According to DFT-r2SCAN, eringaite (Ca3Sc2Si3O12) has an electric field gradient V_zz at Ca of -3.40 ×10²¹ V/m², an electric field gradient asymmetry η at the calcium nucleus of 0.37, an absolute value of eQV_zz/h at the calcium nucleus of 3.35 MHz, a highest nuclear quadrupole resonance frequency of calcium of 0.709 MHz, an electric field gradient V_zz at Sc of 2.07 ×10²¹ V/m² and an electric field gradient asymmetry η at the scandium nucleus of 0.00.